With r²SCAN+U, we obtain for M'-lutetium tantalate a ρ of 9.77 g/cm³ and a formation energy with respect to competing phases of -64 meV per atom. In experiments on LuTaO4 (phase not stated), the density is 9.75 g/cm³.

With r²SCAN+U, we obtain for Mn$_2$O$_6$Pb in P-31m, trigonal a magnetic moment per atom of 0.0 μ_B/atom.